First-principles data

amorphous InGaZnO4 (cooled at 270 K/ps), O atom (bonded to 2 In and 2 Ga; 2.46 Å from the defect) at an O vacancy holding two H (charge 0; as two H on metals; the missing O was bonded to 2 In and 1 Ga; nearest metals Ga at 1.8 Å, In at 2.3 Å, Zn at 2.8 Å, In at 2.9 Å and Zn at 3.5 Å)
functional: LAK on r²SCAN geometries
remark: such values missed their lab check; a learned potential made the glass; includes a lasting rearrangement of the glass
quadrupole coupling C_Q of ¹⁷O: 3.51 MHz